Computed values

We ran r²SCAN+D3(BJ) on Pb incorporated on the Sb sublattice (Pb_Sb) in monoclinic SbSe2 (space group C2/m) (site fraction 1/12) and found that its unit cell dimension a is 11.28 Å, its b-axis length is 4.022 Å, its lattice parameter c is 7.929 Å, its average bond length at the dopant site (5 nearest neighbors) is 3.007 Å and its change in average atomic volume is 0.048 %.
When Zn substituting for Si in alpha-cristobalite SiO2 (space group P41212) (1 in 8) is calculated with HSE, the unit cell dimension a is 5.146 Å, the lattice parameter c is 6.952 Å, the average bond length at the dopant site (4 nearest neighbors) is 1.887 Å and the change in average atomic volume is 1.226 %.
We ran r²SCAN on Zr5Ga4 (space group P63/mcm) and found that its unit cell dimension a is 8.385 Å and its lattice parameter c is 5.739 Å. Experimentally, Zr5Ga4 (P63/mcm) has a = 8.35, c = 5.757 Å (Ti5Ga4 type).
When Ag substituting for Sr in BaSrTiS4 (space group P21/m) (1 in 4) is calculated with r²SCAN, the unit cell dimension a is 6.729 Å, the b-axis length is 6.888 Å, the lattice parameter c is 8.675 Å, the average bond length at the dopant site (6 nearest neighbors) is 2.744 Å and the change in average atomic volume is -0.445 %.